Calculations on In2GaAlP4 (P3m1) (under 4 GPa) with GFN1-xTB (tight binding) yield a volume of 23 Å³/atom. Calculations on TaNb2W2V (Cmmm) with hybrid DFT (HSE06) yield a volume of 16 Å³/atom.